| formula | functional | remark | work of separation per unit area [J m-2] |
|---|---|---|---|
| Σ7 (0001) twist grain boundary in hcp Hf | RPBE | not checked against measurements | 2.85 |